## a free-standing (100) film of 6 cation layers cut from monoclinic (P21/c) HfO2, at +1.5% biaxial strain, bare
one-shot HSE06 on r²SCAN+rVV10 orbitals and geometries results
remark: not checked against measurements; the k-mesh can miss a band edge
electron affinity (from the bulk band edge, mean of both faces): 3.01 eV

## unsupported (011) nanosheet comprising 8 cationic layers of m-Hf$_{0.5}$Zr$_{0.5}$O$_{2}$ (P21/c), clean slab, Hf planes alternating with Zr planes, in-plane lattice optimized, areas referred to the as-cut slab
r²SCAN+rVV10 results
remark: not checked against measurements; the k-mesh can miss a band edge
electron affinity (from the bulk band edge, mean of both faces): 2.17 eV

## freestanding anatase (I41/amd) TiO$_{2}$ (001) slab with 4 cation layers, no adsorbates
one-shot HSE06 on r²SCAN+rVV10 orbitals and geometries results
remark: not checked against measurements; one-shot gaps come out too wide in this compound; the k-mesh can miss a band edge
electron affinity (from the bulk band edge, mean of both faces): 3.88 eV

## free-standing (110) film of 14 cation layers cut from zinc blende (F-43m) ZnO, indexed with a = 4.5 Å, b = 4.5 Å, c = 4.5 Å, no adsorbates
r²SCAN+rVV10 results
remark: not checked against measurements; the k-mesh can miss a band edge
electron affinity (from the bulk band edge, mean of both faces): 5.11 eV

## unsupported (001) nanosheet comprising 6 cationic layers of t-ZrO$_{2}$ (P42/nmc), H$_{2}$O adsorbed on both surfaces at 4 per 26 Å² each, indexed to lattice parameters 3.6, 3.6 and 5.2 Å
one-shot HSE06 on r²SCAN+rVV10 orbitals and geometries results
remark: not checked against measurements; it may have no barrier to the lower form; some molecules are loosely bound and turn easily; sensitive to the arrangement of H; only metastable; the k-mesh can miss a band edge
electron affinity (from the bulk band edge, mean of both faces): 2.45 eV

## free-standing fluorite (Fm-3m) CeO$_{2}$(111) slab with 5 cation layers, after adsorption of 5 H$_{2}$O per 51 Å² on each of the two surfaces
one-shot HSE06 on r²SCAN+rVV10 orbitals and geometries results
remark: not checked against measurements; some molecules are loosely bound and turn easily; sensitive to the arrangement of H; one-shot gaps come out too wide in this compound; the k-mesh can miss a band edge
electron affinity (mean of both faces): 2.37 eV
calculated band gap (counting any surface states): 4.43 eV

## freestanding GaN thin film with (11$\bar{2}$0) orientation and 10 cation layers derived from the wurtzite structure (P63mc), no adsorbates
r²SCAN+rVV10 results
remark: not checked against measurements; the k-mesh can miss a band edge
electron affinity (from the bulk band edge, mean of both faces): 3.79 eV